We ran RPBE on r²SCAN geometries on dissolved Rh in OsAl (Pm-3m) (rich limits set by the pure elements or spontaneous vacancies, ignoring other compounds) (remark: the same calculation in r2SCAN missed its lab check) and found that its activation energy for Os-vacancy-mediated diffusion at equilibrium under Os-rich conditions, referenced to the most stable site is 3.97 eV and its activation energy for Os-vacancy-mediated diffusion at equilibrium under Al-rich conditions, referenced to the most stable site is 3.24 eV. We ran ωB97X-D3(BJ) on the WH4(O)···AlH2Cl product complex formed by gas-phase ligand exchange between WH3(O)Cl and AlH3 (S = 0) and found that its O–Al Mayer BO (additional inter-reactant bond) is 0.74 and its overall charge on the first reactant's atoms by Hirshfeld (stockholder) partitioning is -0.20 e. When Bi solute in dimolybdenum carbide (Mo2C) (#60) (rich limits from the elemental reference phases or the onset of spontaneous vacancy formation, neglecting secondary compound phases) is calculated with r2SCAN (remark: this method missed its lab check; this route is in doubt), the activation energy for Mo-vacancy-mediated diffusion at equilibrium under Mo-rich conditions, referenced to the most stable site is 4.47 eV and the activation energy for Mo-vacancy-mediated diffusion at equilibrium under C-rich conditions, referenced to the most stable site is 4.22 eV. When interstitial W in rutile GeO2 (P42/mnm) (in the lowest form on its migration path) is calculated with r2SCAN (remark: a rival form or path lies close; not checked against measurements), the relaxation volume of the defect with charge +3, electron chemical potential at the VBM is 31.0 Å^3 and the trace of the relaxation volume tensor for q = +3, EF at the CBM is 55.7 Å^3. We ran transition-state theory on r²SCAN+rVV10 on a single Ga atom adsorbed on Mo(110) (remark: this method missed its lab check on barriers) and found that its rate constant k_hop(25 °C) per path, easiest direction is 28000 s⁻¹, its rate constant k_hop(100 °C) per path, easiest direction is 1.1e+06 s⁻¹, its rate constant k_hop(250 °C) per path, easiest direction is 7.6e+07 s⁻¹ and its rate constant k_hop(400 °C) per path, easiest direction is 7.8e+08 s⁻¹. We ran PBEsol on HSE06 geometries on Ga on Si's site next to interstitial H in zinc-blende SiGe (F-43m) (an ordered alloy, charge -1, spin 1/2, about Cs symmetry, nucleus: Si with 1 H at 1.58 Å and 3 Ge at 2.37 Å, with the most spin) (remark: this charge is never the stable one; probably depends on the cell's size; the isotropic part lacks core polarization) and found that its isotropic hyperfine constant a(²⁹Si) is -40.7 MHz and its ²⁹Si dipolar hyperfine coupling T (A∥ = a_iso + 2T) is -12.2 MHz. We ran r²SCAN-D4/SMD//B3LYP-D4 on the aqueous reaction of the HF2⁻ ion with Y(OH)2(H2O)–OSi(OH)3 (a molecular model of yttrium silicate) to cleave the Y–O linkage (with 3 extra explicit water molecules and 1 M etchant, route where the new group first attaches to the metal) (remark: this method missed its lab check; the change with temperature is unreliable; the metal has fewer neighbors than in many solids, so may react far more easily than its film; the metal may hold too few waters; ωB97M-V's barriers on metals are below measured ones; forms with a further bridge, which can be much lower, were left out) and found that its base-10 logarithm of the per-bond Eyring rate in s⁻¹ at 80 °C and an etchant concentration of 1 mol L⁻¹ is 8.5. We ran HISS on an aluminum monovacancy (VAl) in rhombohedral perovskite lanthanum aluminate (net magnetization 1 μB (q = -2), 0 μB (q = -3)) (remark: one charge is never the lowest (negative U); such barriers missed their lab check, and real ones can be far lower) and found that its classical electron capture barrier at charge -2 from the configuration coordinate diagram is 1.41 eV. We ran DD-r²SCAN on an interstitial vanadium atom complexed with a substitutional gold impurity in c-silicon (net magnetization 2 μB (q = 0), 3 μB (q = -1)) and found that its E(0/1-) - E_VBM is 0.73 eV and its E_CBM - E(0/1-) is 0.42 eV. We ran rev-vdW-DF2 on r²SCAN+rVV10 geometries on the reaction Si-O + HBr → Si-Br + H-O of one molecule with one Si-O bond in organosilicate glass (SiCOH) with one methyl group to three Si (modelled as Si30C10O55H30) (at one 1.63 Å bond picked for a low product, with the attacked Si bonded to 3 O and 1 C, and the leaving O to 2 Si at an angle of 151° to the bond) (remark: barely checked against measurements; the glass is a bond-switching model; probably about 0.2 eV too low, to judge by coupled cluster on molecules) and found that its transition-state energy relative to the gas-phase molecule and pristine glass is 0.93 eV and its energy barrier relative to the most stable pre-reaction complex at the bond is 0.82 eV. We ran RPBE on r²SCAN geometries on antimony at the silicon position (SbSi) in tungsten disilicide (WSi2) (#139) (remark: not checked against measurements; may not be converged with the cell's size) and found that its Sb impurity formation energy, referenced to bulk Sb and bulk Si is 2.70 eV. We ran HISS on C on O's site in hexagonal La2O3 (P-3m1) (net spin 0 μB at charge +6 and 1 μB at charge +5, in a metastable form at charge +5) (remark: it has rearranged away from the named sites; one charge is never the lowest (negative U); an unsure charge correction; one vibration describes it poorly; the host also self-traps holes; such values missed their lab check) and found that its free-to-bound emission linewidth at 0 K (hole capture in charge state +5) is 0.38 eV. We ran rev-vdW-DF2 on an ordered monolayer of the silanetriol C6H3F5O3Si (O-H* + R-Si(OH)3 → O-Si(OH)2R* + H2O, R = pentafluorophenyl) on 4H-polytype SiC(0001) with every topmost Si atom bearing one OH (coverage 3.05 molecules nm⁻², 1 per surface cell) (remark: this kind of calculation missed its lab check; on the hexagonally stacked one of this polytype's two terraces; such tilts were far too large; the silanes aren't cross-linked) and found that its chain tilt with respect to the substrate normal is 40 degrees. We ran RPBE//rev-vdW-DF2 on the surface reaction HCOOH(ads) → CHOH(ads) + O(ads) on Cp-covered Rh(111) (1.9 Cp nm⁻²) (A = 1.57 nm²) (remark: not checked against measurements; an adsorbed state may be short-lived) and found that its energy change of the surface reaction, each species adsorbed on its own is 0.49 eV. We ran RPBE//rev-vdW-DF2 on the SiH2I2* → SiHI2* + H* step on a CoSi(100) slab with Co/Si termination and 2.6 acac per nm² already adsorbed (1.56 nm² cell, acac: acetylacetonate) (remark: not checked against measurements; it may split as it lands) and found that its energy change of the surface reaction, each species adsorbed on its own is 0.02 eV. We ran r²SCAN+rVV10 on a pristine Al-O bond near the interface of amorphous Al2O3 on one-layer WSe2 (1.8 Å into the amorphous Al2O3 from interface 1, total charge 0, reaction: among the atoms of Al-O + HF, a step that breaks Al-O and O-H and forms Al-F and O-H) (remark: one path at one site in one model; a more direct path may be much lower; may include a change elsewhere in the stack; the top is that of the reactants' approach, before the bond breaks; only H's modes are counted, with one too many at the saddle; not checked against measurements) and found that its ΔE_ZPE‡ (forward, H) is 0.008 eV, its ΔZPE of the forward barrier for D is 0.005 eV, its zero-point energy correction to the reverse barrier for hydrogen is 0.015 eV, its ΔZPE‡_rev (D) is 0.011 eV, its change in reaction energy due to zero-point energy, for hydrogen is -0.008 eV and its ZPE correction to the reaction energy (D) is -0.005 eV. When an In atom (bonded to 6 O at 2.09 to 2.31 Å) in amorphous oxide of In and Zn in the atomic ratio 1:1 (pristine, quenched model 7) is calculated with HSE06 on r²SCAN geometries (remark: such values missed their lab check, which had only other elements; a learned potential made the glass), the C_Q (e²qQ/h) of ¹¹⁵In is 144 MHz. When the reaction C2H5* + H* → C2H6(g) (recombinative desorption) at two top atoms that face each other across a trough (Al-C2H5 and N-H) on otherwise clean AlN(10-10) (simulation cell of area 1.23 nm²) is calculated with HSE06-D3(BJ)//r²SCAN+rVV10 (remark: its k-points omit Γ, so the gap may be too wide; the saddle covers only part of the step), the calculated thin-slab band gap including surface states at the transition state is 3.78 eV. We ran r2SCAN on a substitutional lanthanum impurity (LaTa) in tantalum (Ta) (#229) and found that its Bader charge on La is 0.14 e, its La magnetic moment is 0 μB, its relaxation volume is 8.1 Å^3 and its closest La-Ta contact is 2.95 Å. When an N atom (bonded to 2 Si at 1.68 to 1.71 Å and 1 Ga at 1.91 Å; 2.7 Å from the defect's centre; 1.1 Å into the amorphous Si3N4 from the interface at the metal face (0001) of Al0.25Ga0.75N) at an N dangling bond (backed by two Si and one Al) (charge -1; 1.1 Å into the amorphous Si3N4 from the interface at the metal face (0001) of Al0.25Ga0.75N) in a stack of Si3N4 on polar Al0.25Ga0.75N surfaces is calculated with r²SCAN ΔSCF on HSE06 geometries (remark: atoms' shifts narrowly missed their lab check; one small model of the interface; includes this model's interface dipole), the EB(N 1s) − ⟨EB⟩(N 1s inside defect-free Al0.25Ga0.75N) is -1.13 eV. We ran r2SCAN on (Zn, Ti) co-doped layered hexagonal AlN with 16.7% Zn and 16.7% Ti on the cation sites, layers held flat (lattice-matched in plane to wurtzite (0001), biaxially strained by -3%, one SQS supercell (Al32Zn8Ti8N48)) (remark: not checked against measurements) and found that its energy difference from the wurtzite film, E − E_film(wurtzite) is 563.6 meV per formula unit. When N on O's site in amorphous Ga-Zn oxide (Ga:Zn = 5:1) (Fermi level at the conduction band minimum, against ½N2 and ½O2) is calculated with r2SCAN (remark: a learned potential made the glass; not checked against measurements, and a related check on crystals missed), the standard deviation of the site-dependent formation energy for the charge state q = +1 is 0.47 eV and the standard deviation of the site-dependent formation energy for the charge state q = -1 is 0.22 eV. When Co diffusion along the coincidence interface of Cu(111) with Al-terminated wurtzite AlN(0001) (matched at 13:9 surface cells, rotated by 13.9°, AlN strained by -2.2% and -2.2%) is calculated with RPBE (remark: the same calculation in r2SCAN missed its lab check; an idealized interface), the E_seg relative to the most stable bulk Cu site (negative = bound) is -0.07 eV. When the D022 Al3Ti(112) / 7 atomic planes of N-terminated rock-salt TiN(111) / D022 Al3Ti(112) junction (listed from the bottom up, matched at 3:10:3 surface cells, strained by up to 2.9%, each crystal's close-packed rows turned from the last one's by 28° then 28°, the two leads aligned) is calculated with r2SCAN (remark: this method missed its lab check; an idealized interface; it has moments that may be an artifact; a lower structure may exist), the work of adhesion between the TiN and the upper Al3Ti is 3.48 J/m^2.